## rhombohedral Ga$_{2}$CS in R3m
GGA-PBE results
formation energy per atom: -0.06 eV/atom

## GaS, two-dimensional structure
HSE03 results
conduction band minimum below the vacuum level: 3.58 eV

## rutile HfO$_{2}$
GGA-PBEsol results
relative permittivity ε$_{r}$ (electronic contribution, averaged over directions): 4.612
long-wavelength refractive index n$_{∞}$ averaged over polarisation directions: 2.147
optical anisotropy Δn (n$_{e}$ − n$_{o}$): 0.125
lab value: HfO2 (phase not stated): electronic permittivity 4 (from refractive index squared), refractive index 1.95 (infrared)

## rhombohedral Na$_{2}$BiVO$_{6}$ in R3, same cell size and shape as Na$_{2}$BiNbO$_{6}$
GGA-PBEsol results
calculated minimum direct band gap: 1.007 eV